DFT results

HSE06 with spin-orbit coupling where it matters, at 300 K gives ZnGeO3 (Pnma) a HSE06 electron DOS mass of 0.27 m₀.

HSE06 with spin-orbit coupling where it matters, at 300 K gives ordered In1.5Ga0.5O3 (R-3) a HSE06 electron DOS mass of 0.23 m₀.

HSE06 with spin-orbit coupling where it matters, at 300 K gives MgHgO2 (R-3m) a HSE06 electron DOS mass of 1.94 m₀.

HSE06 with spin-orbit coupling where it matters, at 300 K predicts that barium disilicate (BaSi2O5) (Cmce) has a HSE06 electron DOS mass of 0.45 m₀.

HSE06 with spin-orbit coupling where it matters, at 300 K gives GaScO3 (C2/m) a HSE06 electron DOS mass of 0.45 m₀.

HSE06 with spin-orbit coupling where it matters, at 300 K gives Bi3O4Cl (C2/c) a HSE06 electron DOS mass of 0.47 m₀.

HSE06 with spin-orbit coupling where it matters, at 300 K predicts that Ga3BN4 (Cm) has a HSE06 electron DOS mass of 0.30 m₀.

HSE06 with spin-orbit coupling where it matters, at 300 K predicts that zirconium tungstate (ZrW2O8) (C2/c) has a HSE06 electron DOS mass of 1.62 m₀.